First-principles data

formula & space group & case & functional & remark & surface energy [J/m2] \\
\hline
POBr$_{2}$F(102) surface & P2$_{1}$/c, no. 14 & - & r²SCAN+rVV10 & perhaps lowered by a distortion & 0.12 \\
Mn$_{2}$Pd$_{5}$Zn(031) surface & Pbam, no. 55 & - & r2SCAN & - & 1.64 \\
SrZr(BO$_{3}$)$_{2}$(01$\bar{1}$2) surface & R$\bar{3}$, no. 148 & - & r2SCAN & - & 0.72 \\
Sc$_{6}$FeAs$_{2}$(11$\bar{2}$0) surface & P$\bar{6}$2m, no. 189 & - & r2SCAN & - & 1.11 \\
Sc$_{4}$AuCd$_{3}$(103) surface & P4/mmm, no. 123 & - & r2SCAN & - & 1.31 \\
TiV5 & P-1 & (211) surface & PBEsol & - & 2.54 \\
D022 TaAl3 & I4/mmm & (112) surface & r2SCAN & - & 1.80 \\
V$_{12}$FeGe$_{3}$(001) surface & Pmmm, no. 47 & - & r2SCAN & - & 2.35 \\
Mg$_{14}$AlSn(0001) surface & P$\bar{6}$m2, no. 187 & - & r2SCAN & - & 0.51 \\
Hf3ZnO & Pm-3m & (100) surface & r2SCAN & - & 1.45 \\
scheelite HfGeO$_{4}$(001) surface & - & - & r²SCAN+rVV10 & - & 1.44 \\
La$_{2}$Ni$_{4}$AlSi$_{3}$(001) surface & P4mm, no. 99 & non-spin-polarized & r2SCAN & - & 1.23 \\
Ti2Ni3Zn & P-3m1 & (0001) surface & r2SCAN & - & 2.01 \\
ZnBeGe$_{2}$N$_{4}$(211) surface & I$\bar{4}$, no. 82 & - & r2SCAN & may be polar & 2.36 \\
Ag2HgSnSe2S2 & C2 & (001) surface & r²SCAN+rVV10 & - & 0.41 \\
Ca5La & P-6m2 & (10-12) surface & r2SCAN & - & 0.55 \\